Simulation summary

With PET-OMat-S (machine-learned potential), we obtain for Ag$_2$Au$_4$BaSrZn$_4$ [C2/m] a transverse speed of sound in a polycrystal of 1.445 km/s and an elastic Debye temperature of 172.4 K.
With PBEsol, we obtain for Bi$_2$Ge$_3$Rb$_4$Sb$_2$Sn [Cm] a transverse speed of sound in a polycrystal of 1.645 km/s and an elastic Debye temperature of 165.8 K.
Calculations on Br$_2$Fr$_2$I$_3$P [Cm] with PBEsol yield a transverse speed of sound in a polycrystal of 0.993 km/s and an elastic Debye temperature of 93.03 K.
Calculations on AsBa$_2$ISe$_2$Sr$_2$ [P2/m] with B3LYP yield a transverse speed of sound in a polycrystal of 2.086 km/s and an elastic Debye temperature of 205.4 K.
Calculations on Sc2Co3Pt [R-3m] with PBEsol yield a transverse speed of sound in a polycrystal of 2.823 km/s and an elastic Debye temperature of 389.6 K.
With PET-MAD-S 1.6 (machine-learned potential), we obtain for CaMgRh2N2 [Fmmm] a transverse speed of sound in a polycrystal of 3.119 km/s and an elastic Debye temperature of 428.4 K.
Calculations on AlGaHfTi [Pmmm] with PBEsol yield a transverse speed of sound in a polycrystal of 2.924 km/s and an elastic Debye temperature of 378.7 K.
With r²SCAN+D3(BJ), we obtain for K$_3$O$_4$Sr$_2$Tl [Cm] a transverse speed of sound in a polycrystal of 1.776 km/s and an elastic Debye temperature of 214.3 K.
With MACE-MPA-0 (machine-learned potential), we obtain for ordered Al0.5Ga1.5SbBi [Fmm2] a transverse speed of sound in a polycrystal of 1.878 km/s and an elastic Debye temperature of 198.4 K.
With PET-OMAD-S (machine-learned potential), we obtain for As$_2$Cd$_2$Ge$_2$P$_2$PbSn [P1] a transverse speed of sound in a polycrystal of 1.871 km/s and an elastic Debye temperature of 216.7 K.
Calculations on C$_2$Mn$_3$Sn$_2$V [P3m1] with PBEsol yield a transverse speed of sound in a polycrystal of 3.182 km/s and an elastic Debye temperature of 456.0 K.
With PBEsol, we obtain for Cd2Mg2S3Se [Amm2] a transverse speed of sound in a polycrystal of 2.108 km/s and an elastic Debye temperature of 243.7 K.
With PBEsol, we obtain for Al$_4$NP$_3$ [R3m] a transverse speed of sound in a polycrystal of 4.193 km/s and an elastic Debye temperature of 534.6 K.
Calculations on Gd$_3$InNa$_2$S$_6$ [C2/m] with HSE06 yield a transverse speed of sound in a polycrystal of 2.359 km/s and an elastic Debye temperature of 267.9 K.
Calculations on BeCl$_5$CsMg [P1] with PET-OMat-S (machine-learned potential) yield a transverse speed of sound in a polycrystal of 1.469 km/s and an elastic Debye temperature of 153.6 K.
With PET-OMat-S (machine-learned potential), we obtain for In$_2$NiPd$_5$Sn$_4$ [Immm] a transverse speed of sound in a polycrystal of 2.047 km/s and an elastic Debye temperature of 250.2 K.
Calculations on Al4AsP3 [P3m1] with PBEsol yield a transverse speed of sound in a polycrystal of 3.950 km/s and an elastic Debye temperature of 474.7 K.
Calculations on molybdenum diarsenide (MoAs$_2$) [C2/m] (started as C2) with PBEsol yield a transverse speed of sound in a polycrystal of 3.414 km/s and an elastic Debye temperature of 442.1 K.
Calculations on CaSn$_5$Te$_6$ [C2/m] with PBEsol yield a transverse speed of sound in a polycrystal of 2.095 km/s and an elastic Debye temperature of 219.7 K.
Calculations on As$_3$Be$_4$Na$_4$P [Imm2] with PET-MAD-S 1.6+D3(BJ) (machine-learned potential) yield a transverse speed of sound in a polycrystal of 3.652 km/s and an elastic Debye temperature of 459.5 K.
With PBEsol, we obtain for BeCd$_3$Se$_3$Te [R3m] a transverse speed of sound in a polycrystal of 1.873 km/s and an elastic Debye temperature of 210.6 K.
With Stillinger-Weber (force field), we obtain for Cd$_4$SSe$_2$Te$_3$Zn$_2$ [P1] a transverse speed of sound in a polycrystal of 2.201 km/s and an elastic Debye temperature of 239.8 K.
With MACE-MPA-0 (machine-learned potential), we obtain for OSZn$_2$ [Pm] a transverse speed of sound in a polycrystal of 2.648 km/s and an elastic Debye temperature of 351.8 K.
Calculations on AgCo$_4$CuNi$_6$ [I4/mmm] with EAM (force field) yield a transverse speed of sound in a polycrystal of 2.495 km/s and an elastic Debye temperature of 366.7 K.